{"compound": "Cl solute at the Σ9 (221)[1-10] STGB in fcc Cu", "system": "substituted for Cu, areal solute concentration 2.61 atoms/nm²", "method": "LAK + Landauer transport", "remark": "the same calculation in r2SCAN missed its lab check on pure metals' clean boundaries", "additional specific resistance due to the solute [fΩ m²]": 0.391, "resistance–area product (RA) [fΩ m²]": 0.644, "R̄ [%]": 42.3, "Landauer G/A [×10¹⁵ S/m²]": 0.6569}
{"compound": "C at the Σ3 symmetric tilt GB (coherent twin, plane (112), axis [1-10]) in bcc Mo", "system": "interstitial solute, areal density 8.22 nm⁻²", "method": "LAK + Landauer transport", "remark": "the same calculation in r2SCAN missed its lab check on pure metals' clean boundaries", "additional specific resistance due to the solute [fΩ m²]": 0.484, "resistance–area product (RA) [fΩ m²]": 1.15, "R̄ [%]": 57.0, "Landauer G/A [×10¹⁵ S/m²]": 0.4952}
{"compound": "interstitial O at the (8 -9 1 5)/(4 -3 -1 -15) asymmetric grain boundary (86°) of hcp Ru", "system": "site at rank 136 of 143 in descending stability according to a machine-learned interatomic potential, solute atoms per area 0.97 nm⁻²", "method": "r²SCAN + Landauer transport", "remark": "this method missed its lab check on pure metals' clean boundaries", "additional specific resistance due to the solute [fΩ m²]": 0.029, "resistance–area product (RA) [fΩ m²]": 0.843, "R̄ (incident from (8 -9 1 5) grain) [%]": 55.2, "R̄ (incident from (4 -3 -1 -15) grain) [%]": 60.9, "Landauer G/A [×10¹⁵ S/m²]": 0.6882}
{"compound": "Cu substituting for Al at the Σ3 (112)[1-10] symmetric tilt grain boundary in CsCl-type RuAl", "system": "2.29 solute atoms per nm²", "method": "r²SCAN + Landauer transport", "remark": "this method missed its lab check on pure metals' clean boundaries; a lower, rearranged form isn't counted; may not be converged", "additional specific resistance due to the solute [fΩ m²]": 0.151, "resistance–area product (RA) [fΩ m²]": 0.806, "R̄ [%]": 52.4, "Landauer G/A [×10¹⁵ S/m²]": 0.6504}
{"compound": "Ni on the Sc site at the Σ5 (210)[001] symmetric tilt grain boundary of L1_2 Al3Sc", "system": "GB solute coverage = 0.89 atoms nm⁻²", "method": "LAK + Landauer transport", "remark": "the same calculation in r2SCAN missed its lab check on pure metals' clean boundaries; may not be converged", "additional specific resistance due to the solute [fΩ m²]": 0.31, "resistance–area product (RA) [fΩ m²]": 1.87, "R̄ [%]": 51.8, "Landauer G/A [×10¹⁵ S/m²]": 0.2767}
{"compound": "θ-CuAl2 (101)[010] STGB with interstitial C", "system": "GB solute coverage = 1.08 atoms nm⁻²", "method": "LAK + Landauer transport", "remark": "the same calculation in r2SCAN missed its lab check on pure metals' clean boundaries; a lower structure of the clean boundary exists", "additional specific resistance due to the solute [fΩ m²]": 0.060, "resistance–area product (RA) [fΩ m²]": 0.738, "R̄ [%]": 41.4, "Landauer G/A [×10¹⁵ S/m²]": 0.5608}
{"compound": "Ti at the Σ11 (113)[1-10] symmetric tilt grain boundary in fcc Al", "system": "substituting for Al, 7.56 solute atoms per nm²", "method": "r²SCAN + Landauer transport", "remark": "this method missed its lab check on pure metals' clean boundaries; may not be converged", "additional specific resistance due to the solute [fΩ m²]": 0.969, "resistance–area product (RA) [fΩ m²]": 1.32, "R̄ [%]": 65.4, "Landauer G/A [×10¹⁵ S/m²]": 0.4973}
{"compound": "bcc W asymmetric Σ27 35.4° (1 -4 1)/(-11 -4 5) grain boundary with interstitial O", "system": "site at rank 12 of 88 in descending stability according to a machine-learned interatomic potential, solute atoms per area 0.78 nm⁻²", "method": "PBEsol + Landauer transport", "remark": "the same calculation in r2SCAN missed its lab check on pure metals' clean boundaries", "additional specific resistance due to the solute [fΩ m²]": -0.019, "resistance–area product (RA) [fΩ m²]": 1.35, "R̄ (incident from (1 -4 1) grain) [%]": 56.2, "R̄ (incident from (-11 -4 5) grain) [%]": 55.4, "Landauer G/A [×10¹⁵ S/m²]": 0.4147}